Computed values

Crystal, Symmetry, System, Method, Mass-weighted displacement ΔQ between the charge states (-1/-2) [amu^½ Å], Largest displacement of an atom between the charge states (-1/-2) [Å]
α-quartz germanium oxide, "P3_121, No. 152", "Ge-site Mg, net spin 1 μB at charge -1 and 0 μB at charge -2", HISS, 3.21, 0.26